First-principles data

r2SCAN+D3(BJ) run on bromellite (BeO) (remark: doubtful: it includes the strain energy of another functional's geometry) finished: formation energy from the elements = -2.94 eV per atom [experiment: formation enthalpy = -610.9 kJ/mol, or -3.166 eV/atom (hexagonal, 293 K)]
DFT (r2SCAN) run on Ti2CuAl (space group I4/mmm, #139) finished: formation energy from the elements = -0.26 eV per atom
MACE-MPA-0 (machine-learned potential) run on WNb3 (space group P4/mmm, #123) finished: formation energy from the elements = -0.01 eV per atom
MACE-MPA-0 (machine-learned potential) run on VZrCSi (space group P4/mmm, #123) finished: formation energy from the elements = -0.16 eV per atom
DFT (r2SCAN) run on BeAl2C2 (space group P-3m1, #164) finished: formation energy from the elements = 0.12 eV per atom
DFT (PBEsol) run on VWC (space group Pmn2_1, #31) finished: formation energy from the elements = -0.38 eV per atom
DFT (LDA) run on RbNa2 (space group P-3m1, #164) (remark: doubtful: it includes the strain energy of another functional's geometry) finished: formation energy from the elements = 0.05 eV per atom
DFT (PBE) run on 3C-SiC finished: formation energy from the elements = -0.27 eV per atom [experiment: formation enthalpy = -65.3 kJ/mol (β, cubic, 298 K)]
PET-OMAD-S (machine-learned potential) run on Ga2InP3 (space group P3m1, #156) finished: formation energy from the elements = -0.31 eV per atom
DFT (LDA) run on ZrVB2 (space group P4/mmm, #123) finished: formation energy from the elements = -0.24 eV per atom
AM05 run on half-Heusler ZrCoBi finished: formation energy from the elements = -0.46 eV per atom
DFT (r2SCAN) run on Zr2TaC3 (space group I4/mmm) (remark: doubtful: it includes the strain energy of another functional's geometry) finished: formation energy from the elements = -0.97 eV per atom
revTPSS run on InAl2P2N (space group P3m1, #156) (remark: doubtful: it includes the strain energy of another functional's geometry) finished: formation energy from the elements = -0.40 eV per atom
DFT (PBEsol) run on PtNiSi4 (space group R-3m) finished: formation energy from the elements = -0.45 eV per atom
DFT (PBEsol) run on HfVNbN3 (space group I4mm) finished: formation energy from the elements = -1.37 eV per atom
DFT (PBEsol) run on ZrTiN (space group P4/nmm) finished: formation energy from the elements = -1.31 eV per atom
DFT (PBE) run on NiAs-type PdSb finished: formation energy from the elements = -0.42 eV per atom
DFT (LDA) run on Ga3Pt (space group Pm-3n, #223) finished: formation energy from the elements = -0.29 eV per atom
r2SCAN+D3(BJ)-ATM run on TaSiC2 (space group P3m1, #156) finished: formation energy from the elements = -0.11 eV per atom
PET-OMAD-S (machine-learned potential) run on TiRh3 (space group Pm-3m) finished: formation energy from the elements = -0.65 eV per atom
WC run on Zr2HfN3 (space group P-3m1) finished: formation energy from the elements = -2.19 eV per atom
MACE-MPA-0 (machine-learned potential) run on RuAgCu2 (space group I-4m2, #119) finished: formation energy from the elements = 0.43 eV per atom
DFT (PBEsol) run on In2GaSb3 (space group I-4m2) finished: formation energy from the elements = -0.07 eV per atom
AM05 run on perovskite CaNiH3 (remark: doubtful: it includes the strain energy of another functional's geometry) finished: formation energy from the elements = -0.56 eV per atom